When Ga1 S2 Te1 Y4 (P2/m, No. 10) is calculated with r2SCAN, the imaginary dielectric function ε2 (interband only) at 0.5 eV is 23, the imaginary dielectric function ε2 (interband only) at 0.75 eV is 21, the imaginary dielectric function ε2 (interband only) at 1 eV is 18, the imaginary dielectric function ε2 (interband only) at 1.25 eV is 15, the imaginary dielectric function ε2 (interband only) at 1.5 eV is 13 and the imaginary dielectric function ε2 (interband only) at 2 eV is 9.1.

We ran r2SCAN on Cu2 Pd1 Sr1 (Pmmn, No. 59) and found that its imaginary dielectric function ε2 (interband only) at 0.5 eV is 61, its imaginary dielectric function ε2 (interband only) at 0.75 eV is 32, its imaginary dielectric function ε2 (interband only) at 1 eV is 25, its imaginary dielectric function ε2 (interband only) at 1.25 eV is 16, its imaginary dielectric function ε2 (interband only) at 1.5 eV is 11 and its imaginary dielectric function ε2 (interband only) at 2 eV is 11.

We ran r²SCAN+U on Cu3 Ni4 O12 Zn1 (Im3̄, No. 204) and found that its imaginary dielectric function ε2 (interband only) at 3 eV is 7.4 and its imaginary dielectric function ε2 (interband only) at 5 eV is 4.6.

When Cr1 Ga2 (P4/mmm, No. 123) is calculated with r2SCAN, the imaginary dielectric function ε2 (interband only) at 3 eV is 22 and the imaginary dielectric function ε2 (interband only) at 5 eV is 11.

When Cu2IrGa (P4/mmm) is calculated with r2SCAN, the imaginary dielectric function ε2 (interband only) at 0.5 eV is 33, the imaginary dielectric function ε2 (interband only) at 0.75 eV is 26, the imaginary dielectric function ε2 (interband only) at 1 eV is 26, the imaginary dielectric function ε2 (interband only) at 1.25 eV is 29, the imaginary dielectric function ε2 (interband only) at 1.5 eV is 28 and the imaginary dielectric function ε2 (interband only) at 2 eV is 16.

When Cu3 Ga1 Ni1 (Cmcm, No. 63) is calculated with r2SCAN, the imaginary dielectric function ε2 (interband only) at 3 eV is 10 and the imaginary dielectric function ε2 (interband only) at 5 eV is 7.9.

When Ir1 Mg1 Rh1 V1 (P4mm, No. 99) is calculated with r2SCAN, the imaginary dielectric function ε2 (interband only) at 0.5 eV is 37, the imaginary dielectric function ε2 (interband only) at 0.75 eV is 40, the imaginary dielectric function ε2 (interband only) at 1 eV is 28, the imaginary dielectric function ε2 (interband only) at 1.25 eV is 27, the imaginary dielectric function ε2 (interband only) at 1.5 eV is 29 and the imaginary dielectric function ε2 (interband only) at 2 eV is 25.

We ran r2SCAN on Pd3 Sc4 Zn2 (C2/m, No. 12) and found that its imaginary dielectric function ε2 (interband only) at 0.5 eV is 81, its imaginary dielectric function ε2 (interband only) at 0.75 eV is 38, its imaginary dielectric function ε2 (interband only) at 1 eV is 26, its imaginary dielectric function ε2 (interband only) at 1.25 eV is 21, its imaginary dielectric function ε2 (interband only) at 1.5 eV is 15 and its imaginary dielectric function ε2 (interband only) at 2 eV is 12.